Formula, Space group, Method, Remark, Result, lab value
Sr2CuGe, Amm2, DFT (r2SCAN), -, mass density 4.510 g/cm³; mean nearest-neighbor separation 2.792 Å; a-axis lattice constant 4.458 Å; b lattice parameter 4.813 Å; lattice constant c 10.69 Å; average distance from the Cu site to its 2 nearest neighbors 2.435 Å, -
Cs3Au2I, P4/mmm, DFT (r2SCAN), -, theoretical band-gap energy 2.01 eV, -
RbMg4PAs2, P4/mmm, mBJ, doubtful, electron effective mass m* 0.42 m0, -
CaPdAlSi2, I-4m2, optB88-vdW, -, electronic DOS in a window of about ±0.2 eV centered on the Fermi energy 0.225 states/eV per atom; G_VRH 43.74 GPa; polycrystalline Young's modulus (Hill) 113.0 GPa; C11 153.2 GPa; C12 44.50 GPa; C13 58.49 GPa, -
AlBiCl6, P312, r2SCAN+D3(BJ), -, hole conductivity effective mass (directional harmonic mean) 2.442 m0, -
B3 beryllium telluride, -, HSE12s, -, theoretical minimum direct band gap 4.498 eV, smallest direct gap 4.1 eV (298 K)
Sn5PbTe6, P-31m, HSE03, -, electronic DOS in a window of about ±0.4 eV centered on the Fermi energy 0.156 states/eV per atom; highest zone-center phonon frequency of the computed cell 130.1 cm^-1; ΔH_mix relative to PbTe (P63/mmc) and SnTe (P63/mmc) 1.676 meV/atom, -
MoZr2C3, P3m1, DFT (r2SCAN), -, E_f -0.15 eV per atom, -
Sr2TaNO3, Cmcm, SevenNet-0 (machine-learned potential), -, E_f -2.57 eV per atom, -
Al4NAsSb2, R3m, PET-OMAD-S (machine-learned potential), -, lowest optical phonon frequency at Γ (imaginary shown as negative) 21.95 cm^-1, -
ordered V3W0.5Mo0.5, P4/mmm, LAK, -, atomic volume 14.5 Å³/atom, -
Ba4Si2Se7S, Pm, DFT (r2SCAN), -, mean clamped-ion dielectric constant 4.986; n∞ (orientational average) 2.233, -